Simulation summary

formula; space group; system; functional; remark; result
wurtzite GaN; #186; substitutional silicon impurity at the nitrogen site, net spin 2 μB at charge +1 and 1 μB at charge 0; r²SCAN; "one charge is never the lowest (negative U); the same atoms are lower as another defect; such energies were too low in their lab check"; "vertical emission energy for radiative electron capture at charge state +1 1.17 eV; vertical electron photoionization energy of the defect in charge state 0 2.09 eV; vertical transition energy for radiative hole capture, initial charge state 0 0.28 eV; vertical photoionization energy for hole emission from charge state +1 1.20 eV"
monoclinic HfO2; -; copper at an interstitial site, net spin 0 μB at charge +3 and 1 μB at charge +2; HISS; such values missed their lab check; vertical emission energy for radiative electron capture at charge state +3 4.48 eV
diamond cubic Si; #227; iron–hydrogen defect pair (Fe_i–H_i), net spin 3 μB at charge +2 and 2 μB at charge +1, in a metastable form at charge +2; DD-r2SCAN; "one charge would lose its carrier to a band; such values missed their lab check"; "vertical emission energy for radiative electron capture at charge state +2 1.04 eV; vertical photoionization energy for hole emission from charge state +2 0.11 eV"
3C-SiC; F-43m; vacancy of Si, net spin 1 μB at charge +1 and 0 μB at charge 0; DD-r2SCAN; "the same atoms are lower as another defect; may be a broken-symmetry spin state; the spin is unsure; such values missed their lab check"; "vertical emission energy for radiative electron capture at charge state +1 2.30 eV; vertical photoionization energy for hole emission from charge state +1 0.30 eV"